DFT-LDA gives polar Pca2₁ ZrO2 with cation-site fractions of 6.25% Al and 6.25% Ta (zero stress, one Zr28Al2Ta2O64 SQS supercell, coherent switching, oxygen moving across the cation planes, Pbcm pathway) (remark: the same calculation in r2SCAN+rVV10 missed its lab check; real films switch at far lower fields) an intrinsic coercive field from the maximum slope of the switching path, forward of 14.0 MV/cm and an intrinsic switching field from the maximum slope of the energy path, backward of 14.3 MV/cm.
PBE0-D3(BJ)//ωB97X-D3(BJ) predicts that the gas-phase dissociative ionization e⁻ + AlCl(NHtBu) → Al(NHtBu)⁺ + Cl + 2 e⁻ (remark: not checked against measurements) has a thermochemical onset at 0 K of 11.10 eV.
ωB97M-V/SMD//B3LYP-D4 predicts that the Ge–F bond-breaking reaction in the aqueous acid hydrolysis of Ge(OH)3-F by H3O⁺ (3 added explicit waters, c(etchant) = 1 mol/L, along the associative path) (remark: this method missed its lab check; the change with temperature is unreliable; probably too high, as the hydronium must stay beside the bond) has a ΔG‡ at 80 °C (maximum rise in G from the reactants or any prior minimum) of 82.2 kJ/mol, a log₁₀(k_TST/s⁻¹) per bond (80 °C, [etchant] = 1 M) of 0.7, a ΔG‡ at 160 °C (maximum rise in G from the reactants or any prior minimum) of 99.8 kJ/mol and a log₁₀(k_TST/s⁻¹) per bond (160 °C, [etchant] = 1 M) of 0.9.
transition-state theory on RPBE//r²SCAN+rVV10 predicts that the reaction SiH4(g) → SiH3* + H* (dissociative adsorption; SiH3 goes to the Ge atom and H to the Si atom) at two neighbouring rebonded atoms at a step's foot (bare Si and bare Ge) on H-covered Si(001)-(2×1) with rebonded SB step edges, apart from the reacting sites (4.73 nm² surface cell) (remark: r2SCAN+rVV10 missed its lab check on barriers) has a log10 of the rate in s⁻¹ per unoccupied site for gas-phase reactant at 1 Torr crossing the barrier at 400 °C of 2.6, a log10 of the rate in s⁻¹ per unoccupied site for gas-phase reactant at 1 Torr crossing the barrier at 600 °C of 2.7, a log10 of the rate in s⁻¹ per unoccupied site for gas-phase reactant at 1 Torr crossing the barrier at 800 °C of 2.9 and a log10 of the rate in s⁻¹ per unoccupied site for gas-phase reactant at 1 Torr crossing the barrier at 1000 °C of 3.0.
r2SCAN meta-GGA predicts that a Ga atom (neighbours O at 1.82, 1.83 and 1.89 Å; H at 1.63 Å; nearest metal Ga at 3.11 Å; 1.63 Å from the defect) at an O vacancy holding one H (charge +1; as H on metal; the missing O was bonded to 1 Ga and 3 Zn; nearest metals Ga at 1.8 Å, Zn at 1.9 Å, Zn at 2.9 Å, Zn at 3.1 Å and Ga at 3.3 Å) in melt-quenched amorphous InGaZnO4 (quench rate 3 K/ps) (remark: such values missed their lab check; a learned potential made the glass; includes a lasting rearrangement of the glass) has a NQCC C_Q for Ga-71 of 13.9 MHz and an electric-field-gradient (EFG) asymmetry η of 0.79.
RPBE on rescaled rev-vdW-DF2 geometries gives inward diffusion of O at the Ni-terminated δ-Ni2Si(100) surface (axes b < a < c, the most weakly bound atom of an adsorbed layer of 5.7 O atoms/nm² (3 per cell), with the others left on the surface, from its most stable site up to 2.15 Å deep to that 2.15 to 4.3 Å deep) (remark: not checked against measurements; a whole plane shifted sideways, so it may depend on the slab's size) an overall energy barrier without zero-point correction of 2.07 eV.
HSE06-D3(BJ)//r²SCAN+rVV10 gives the reaction O-H* + Hf(NEtMe)4 → O-Hf(NEtMe)3* + HNEtMe (Hf(NEtMe)4 = tetrakis(ethylmethylamido)hafnium) at a full inhibitor layer of (dimethylamino)trimethylsilane (bound by SiMe3(NMe2) + H* → SiC3H9* + C2H7N; 2.8 per nm²) on OH-terminated amorphous SiO2 (4.1 OH nm⁻²) (1.45 nm² supercell) (remark: not checked against measurements; one patch of a glass that a learned potential made; the separated products may be too high; the slab has a lower form) a ΔE_rxn (separated reactants → separated products) of 0.25 eV.
r²SCAN+rVV10 gives rock salt ZnO with Cd on 41.7% of the cation sites (stress-free, one quasi-random Zn28Cd20O48 cell) an effective coordination number of Zn of 5.5, a mean interatomic distance from Zn to its bonded neighbors of 2.140 Å, an effective coordination number of Cd of 5.8, a mean interatomic distance from Cd to its bonded neighbors of 2.297 Å, an effective coordination number of O of 5.4 and a mean interatomic distance from O to its bonded neighbors of 2.193 Å.